Calculated properties

Within DFT-LDA, InB4As2P3 (R3m, rhombohedral) is found to have a V/N of 14.4 Å3/atom.

Within hybrid DFT (HSE06), ordered Zr0.5Ti0.5N (P-6, hexagonal) is found to have a calculated band gap of 0.00 eV.

Within PET-OMat-S (machine-learned potential), RhBiSe (P213) (at 10 GPa) (remark: without LO-TO splitting) is found to have a highest Γ-point phonon frequency of 244 cm-1.

Sc2NiAl (P4/mmm, tetragonal) was studied in DFT (r2SCAN), where its crystallographic density Dx equals 4.172 g cm⁻³, its mean nearest-neighbour (NN) spacing equals 2.788 Å, its a equals 3.241 Å, its unit-cell parameter c equals 6.654 Å and its mean distance between the aluminum site and the 12 closest atoms equals 3.033 Å.

Within DFT (r2SCAN), HgZn2Te3 (P3m1, trigonal) (+3.6% shear strain between [1-100] and [11-20]) is found to have an energy difference ΔE with respect to the unstrained lattice of 2.747 meV per atom and a σ_shear of 0.794 GPa.

HfZr3Pd2 (P4mm) was studied in PET-OMat-S (machine-learned potential), where its formation energy from the elements equals -0.50 eV/atom.

Cu2ZnSiO4 (C2/m, monoclinic) was studied in DFT (PBEsol), where its lowest zone-centre optic mode frequency (negative when imaginary) equals 116.6 cm-1, its orientationally averaged electronic relative permittivity εr,∞ equals 6.005 and its zero-frequency electronic refractive index (directional average) equals 2.451.

Within DFT (PBEsol), MgGaInSe2Te2 (C2) is found to have a lowest zone-centre optic mode frequency (negative when imaginary) of 55.03 cm-1.